DFT results

With PET-MAD-S 1.6 (machine-learned potential), we obtain for Sc3RuGa2Zn3 (space group P-62m) a V/N of 17 A^3/atom.
With MACE-MPA-0 (machine-learned potential), we obtain for Rb₄K₂AsBi (space group #156) a V/N of 47 A^3/atom.
Calculations on Sr2SnS3 (space group C2/c) with PET-MAD-S 1.6 (machine-learned potential) yield a V/N of 27 A^3/atom.
With DFT-PBEsol, we obtain for AgYLaMg (space group #99) a V/N of 26 A^3/atom.